Computed values

At the LAK level, matlockite-type SrClF shows a calculated minimum vertical gap between the valence and conduction bands of 6.62 eV.